formula & theory & shortest interfacial contact distance [Å] & potential step due to the interface dipole [eV] \\
\hline
Nb$_{3}$Pt(100)/CdF$_{2}$(110) junction, lattice match 3 & r2SCAN+rVV10 & 2.07 & -0.0437 \\
Fm-3m Pt(111) on P63mc PbI2(0001) & r2SCAN+rVV10 & 2.74 & 1.19 \\
Co$_{2}$Si(100)/SnO$_{2}$(100) junction, lattice match 2 & r2SCAN+rVV10 & 1.68 & -1.63 \\
Pt(110)/monoclinic BiVO$_{4}$(11$\bar{1}$) junction & r2SCAN+rVV10 & 2.03 & 0.805 \\
TaC(100)/ZnO(10$\bar{1}$0) junction & r2SCAN+rVV10 & 2.16 & -0.786 \\
Co$_{2}$Si(101)/K$_{2}$Te(110) junction, lattice match 2 & r2SCAN+rVV10 & 2.46 & 2.96 \\
Cmcm TaB(010) on F-43m BeTe(110) & r2SCAN+rVV10 & 2.09 & 0.0598 \\
Ti(0001)/CaI$_{2}$(0001) junction & r2SCAN+rVV10 & 2.90 & 1.46 \\